Simulation summary

compound	space group	method	remark	energy of mixing from Mo4S3Te5 and Mo4S3Se5 in the Pm structure [meV/atom]
monoclinic ordered MoS₀.₇₅TeSe₀.₂₅	Pm, monoclinic	PET-OMat-S (machine-learned potential)	doubtful: it includes the strain energy of another functional's geometry	9.378